crystal	symmetry	functional	result
CP2Pu2Ru2	#12	DFT (r2SCAN)	principal EFG component Vzz at the Ru site -1.31 ×10²¹ V/m²; Ru quadrupolar asymmetry parameter ηQ 0.38; Ru quadrupolar coupling magnitude 14.6 MHz; highest ν_NQR(Ru) 4.25 MHz; principal EFG component Vzz at the C site -2.57 ×10²¹ V/m²; C quadrupolar asymmetry parameter ηQ 0.05
C9H7ClO2	P21/c	r2SCAN+rVV10	principal EFG component Vzz at the Cl site 32.6 ×10²¹ V/m²; Cl quadrupolar asymmetry parameter ηQ 0.02; Cl quadrupolar coupling magnitude 64.4 MHz; highest ν_NQR(Cl) 32.2 MHz
Au2Sn2Sr	#139	DFT (r2SCAN)	principal EFG component Vzz at the Sr site 4.24 ×10²¹ V/m²; Sr quadrupolar asymmetry parameter ηQ 0.00; Sr quadrupolar coupling magnitude 31.3 MHz; highest ν_NQR(Sr) 5.22 MHz; principal EFG component Vzz at the Sn site -12.0 ×10²¹ V/m²; Sn quadrupolar asymmetry parameter ηQ 0.00
AlBi2Hf3Zr3	#189	DFT (r2SCAN)	principal EFG component Vzz at the Bi site 3.08 ×10²¹ V/m²; Bi quadrupolar asymmetry parameter ηQ 0.00; Bi quadrupolar coupling magnitude 31.5 MHz; highest ν_NQR(Bi) 5.25 MHz
Sc4NiAl12	Im-3m	DFT (r2SCAN)	principal EFG component Vzz at the Sc site 2.26 ×10²¹ V/m²; Sc quadrupolar asymmetry parameter ηQ 0.00; Sc quadrupolar coupling magnitude 12.0 MHz; highest ν_NQR(Sc) 2.57 MHz; principal EFG component Vzz at the Ni site 0.00 ×10²¹ V/m²
B6Co2NiY2	#65	DFT (r2SCAN)	principal EFG component Vzz at the Ni site 2.96 ×10²¹ V/m²; Ni quadrupolar asymmetry parameter ηQ 0.87; Ni quadrupolar coupling magnitude 11.6 MHz; highest ν_NQR(Ni) 6.48 MHz
MnRuSc	#74	DFT (r2SCAN)	principal EFG component Vzz at the Sc site -0.60 ×10²¹ V/m²; Sc quadrupolar asymmetry parameter ηQ 0.27; Sc quadrupolar coupling magnitude 3.21 MHz; highest ν_NQR(Sc) 0.682 MHz; principal EFG component Vzz at the Mn site -5.37 ×10²¹ V/m²; Mn quadrupolar asymmetry parameter ηQ 0.54
Ba2S4Ti	#139	r2SCAN+rVV10	principal EFG component Vzz at the Ba site -2.11 ×10²¹ V/m²; Ba quadrupolar asymmetry parameter ηQ 0.00; Ba quadrupolar coupling magnitude 12.0 MHz; highest ν_NQR(Ba) 6.01 MHz; principal EFG component Vzz at the Ti site -0.26 ×10²¹ V/m²; Ti quadrupolar asymmetry parameter ηQ 0.00
CoF6Na2Tl2	#12	r2SCAN+U	principal EFG component Vzz at the Co site 9.12 ×10²¹ V/m²; Co quadrupolar asymmetry parameter ηQ 0.31; Co quadrupolar coupling magnitude 92.6 MHz; highest ν_NQR(Co) 19.7 MHz
CsMo4O4(P3O10)(P2O7)2	P-1	r2SCAN+U	principal EFG component Vzz at the Cs site -5.31 ×10²¹ V/m²; Cs quadrupolar asymmetry parameter ηQ 0.96; Cs quadrupolar coupling magnitude 0.440 MHz; highest ν_NQR(Cs) 0.085 MHz
La5Ag4In	P4/mmm	DFT (r2SCAN)	principal EFG component Vzz at the In site -8.86 ×10²¹ V/m²; In quadrupolar asymmetry parameter ηQ 0.00; In quadrupolar coupling magnitude 165 MHz; highest ν_NQR(In) 27.5 MHz
F7Rb3Se	#127	DFT (r2SCAN)	principal EFG component Vzz at the Se site -0.86 ×10²¹ V/m²; Se quadrupolar asymmetry parameter ηQ 0.60